Computed values

At the DFT-r2SCAN level, the O4PbTi (010) surface (space group No. 13) shows an E_surf of 0.91 J/m^2. At the r2SCAN+rVV10 level, InN shows a theoretical lowest direct bandgap of 0.06 eV. Measurements on InN (P63mc) find a band gap of 0.7 eV (approximate).